Q: What does HSE06 + spin-orbit coupling give for the InₓGa₁₋ₓAs (x = 0.3125)–InₓAl₁₋ₓAs (x = 0.5625) heterointerface (substrate: In₀.₃₁₂₅Ga₀.₆₈₇₅As(001))?
A: The conduction band lineup (In₀.₅₆₂₅Al₀.₄₃₇₅As measured from In₀.₃₁₂₅Ga₀.₆₈₇₅As) is 0.371 eV, the valence band lineup (In₀.₃₁₂₅Ga₀.₆₈₇₅As measured from In₀.₅₆₂₅Al₀.₄₃₇₅As) is 0.164 eV, the calculated band gap of In₀.₃₁₂₅Ga₀.₆₈₇₅As is 0.793 eV and the calculated band gap of In₀.₅₆₂₅Al₀.₄₃₇₅As is 1.33 eV.

Task: estimate the r2SCAN+rVV10 with HSE06 band edges result for orthorhombic NdGaO₃(100) with a monoclinic La₂Si₂O₇(011) overlayer (remark: 4f levels left out).
Answer: valence band lineup (La₂Si₂O₇ measured from NdGaO₃) -0.284 eV and conduction band lineup (La₂Si₂O₇ measured from NdGaO₃) 0.989 eV

Q: What does r2SCAN+rVV10 give for cubic TmAu(100)/orthorhombic SrBi₂Ta₂O₉(100)?
A: The minimum atom–atom distance between film and substrate is 2.05 Å and the interface dipole potential is -1.63 eV.

Task: estimate the r2SCAN+rVV10 with HSE06 band edges result for cubic Rb₂O(110) with an orthorhombic PbZrO₃(100) overlayer.
Answer: valence band lineup (PbZrO₃ measured from Rb₂O) -1.39 eV and conduction band lineup (PbZrO₃ measured from Rb₂O) -0.607 eV

Q: What does r2SCAN+rVV10 with HSE06 band edges give for tetragonal WO₃(001) with a cubic GaP(110) overlayer, lattice match 2?
A: The valence band lineup (GaP measured from WO₃) is 1.31 eV and the conduction band lineup (GaP measured from WO₃) is 1.86 eV.

Task: estimate the r2SCAN+rVV10 with HSE06 band edges result for AlOCl on GeI2 (remark: this method failed a lab check: barrier for holes).
Answer: valence band lineup (GeI₂ measured from AlOCl) 2.66 eV

Task: estimate the r2SCAN+rVV10 with HSE06 band edges result for orthorhombic TaVO₅(010) with a trigonal Pr₂O₂S(0001) overlayer (remark: 4f levels left out).
Answer: valence band lineup (Pr₂O₂S measured from TaVO₅) 2.19 eV and conduction band lineup (Pr₂O₂S measured from TaVO₅) 2.57 eV

Task: estimate the r2SCAN+rVV10 with HSE06 band edges result for Fm-3m Al(111) on P63/mmc GaSe(0001) (remark: this method failed a lab check: a barrier's change between two metals on one substrate).
Answer: n-type SBH 0.541 eV and p-type SBH 1.25 eV
In experiments on Al on GaSe, the Schottky barrier for holes is 1 eV (single crystal, p-type, approximate value, reverse current of Au-GaSe-Al thin-flake structure, thermionic current vs temperature).

Q: What does r2SCAN+rVV10 give for P63/mmc Ti2AlN(0001) on P42/nmc HfO2(001) (remark: this method failed a lab check: work of separation)?
A: The interface separation energy is 3.26 J m-2.

Task: estimate the HSE06 with r2SCAN's spin-orbit shift result for a vertical CdI₂/CdPSe₃ heterostructure of monolayers.
Answer: calculated band gap of CdPSe₃ 2.37 eV and calculated band gap of CdI₂ 3.12 eV

Task: estimate the r²SCAN result for Mg₂TaN₃ (Cmc2₁).
Answer: G 57 GPa and Young's modulus E 150 GPa

Q: What does r2SCAN+rVV10 give for cubic Au(110)/orthorhombic P₂O₅(100)?
A: The minimum atom–atom distance between film and substrate is 2.72 Å and the interface dipole potential is 0.249 eV.